Calculated properties

optB88-vdW//rev-vdW-DF2 run on dissociation of adsorbed CH3C(CH2)N into adsorbed CH3CN and CH2 on Si-terminated CoSi2(111) with 5.4 preadsorbed N atoms per nm², simulation cell of 1.12 nm² in the surface plane (remark: the same calculation in rev-vdW-DF2 missed its lab check on clean surfaces' barriers; the surface itself rearranges; the layer has a lower arrangement that the search missed; the barrier may be too high, as the path starts above the reactants' lowest state; may include a further rebuilding of the surface; the layer is metastable) finished: activation energy from the adsorbed reactant = 2.57 eV
r2SCAN molecular dynamics run on Si0.5Ge0.5(100)-(2×1), with one H on each dimer atom, then modified (added HF: 2.4 per nm²), recoil ejection of SiH2 from the surface, kick along the outward normal to the group SiH2 as a whole, which has 2 Si-Ge bonds to the surface and whose Si lies 2.95 Å below the highest atom, 1.22 nm² cell at 0 K, one trajectory after a recoil of 5.216 eV finished: increase in potential energy at t = 10.3 fs = 1.01 eV, increase in potential energy at t = 20.8 fs = 2.52 eV, increase in potential energy at t = 34.3 fs = 3.70 eV, increase in potential energy at t = 55.3 fs = 4.27 eV, increase in potential energy at t = 83.8 fs = 4.47 eV, increase in potential energy at t = 115.3 fs = 4.48 eV
ωB97X-D3(BJ) run on an intermediate of the gas-phase ligand exchange Ga(C2H5)3 + Ga(CH3)3 → Ga(C2H5)2(CH3) + Ga(C2H5)(CH3)2, singlet, with both the old and the new bonds, off the path finished: Ga–C distance for the longer bond formed in the reaction = 2.35 angstrom, Mayer bond order (MBO) of the longer Ga–C bond made in the reaction = 0.35
vdW-DF2 run on Ru(C5H5)2 adsorbed on the clean Pd(111) surface, non-dissociative adsorption, θ = 0.95 nm⁻² (remark: partly dissociated, with a bond stretched by over 18%) finished: closest bonding distance of adsorbate Ru to surface Pd = 2.62 angstrom
r2SCAN+rVV10 run on (101) surface of α-cristobalite SiO2 with 4.9 Q³ silanols per nm², reaction Zn-O-H* + InMe3 → Zn-O-InMe2* + CH4 (next cycle's ligand exchange; following O-H* + ZnMe2 → O-ZnMe* + CH4 and then O-ZnMe* + H2O → O-Zn(OH)* + CH4; the grafted Zn is bonded to one O and one OH of the surface), periodic cell with a 1.63 nm² cross section (remark: other bonds change too) finished: top of the slab's occupied states referenced to vacuum after the step once any gaseous product has left = -6.94 eV, slab ε_LUMO referenced to the vacuum level (after the step, any evolved gas removed) = -1.78 eV, outward dipole moment change Δμ per cell after the reaction step, relative to the surface before it, excluding any gas-phase product = 0.33 e Å
HSE06 on r2SCAN geometries run on amorphous In2O3, O atom (bonded to 4 In; 3.47 Å from the defect) at interstitial H (charge -1; as a hydroxyl; nearest metals In at 2.6 Å, In at 2.7 Å, In at 2.7 Å, In at 2.7 Å and In at 2.9 Å) (remark: such values missed their lab check; a learned potential made the glass; it may ionize in a larger cell; metals trap two of the electrons, and in HSE06 such forms are almost never as stable as charge +1) finished: ¹⁷O quadrupole coupling C_Q (eQV_zz/h) = -1.42 MHz
transition-state theory on rev-vdW-DF2//r2SCAN+rVV10 run on Br-covered Si(111) with one adatom bound to each topmost Si, etch step (*Si)3SiBr + HF(g) → (*Si)2SiBrF + *SiH (HF breaking the Si-Si back bond), periodic slab with a lateral area of 1.15 nm² (remark: r2SCAN+rVV10 missed its lab check on barriers; a higher saddle may lie on the way; other bonds change too) finished: log10 of the reaction rate per free site in s⁻¹ from the gas phase at 1 Torr and 25 °C = -35.0, log10 of the reaction rate per free site in s⁻¹ from the gas phase at 1 Torr and 250 °C = -18.8, log10 of the reaction rate per free site in s⁻¹ from the gas phase at 1 Torr and 600 °C = -10.1, log10 of the forward rate constant (s⁻¹) at 25 °C, starting from the adsorbed reactant = -28.9, log10 of the forward rate constant (s⁻¹) at 250 °C, starting from the adsorbed reactant = -11.9
r2SCAN on HSE06 geometries run on corundum (aluminum(III) oxide), complex of a substitutional Cl impurity at the O site and a substitutional Zr impurity at the Al site, charge 0, spin 1, about C1 symmetry, nucleus: O with 3 Al at 1.82 to 1.95 Å and 1 Zr at 2.31 Å, 2.31 Å from the atom with the most spin (remark: the ground state is unsure) finished: site spin magnetisation (Voronoi-cell integration) = 0.041 electrons